Computed values

Q: What does r2SCAN+U with independent particles and r2SCAN+U's gap, where absorption reaches 1 per μm give for CuZnW2O8 in No. 2 (remark: 0.32 eV above the gap)?
A: The photon energy at which absorption reaches 1 per μm is 1.40 eV.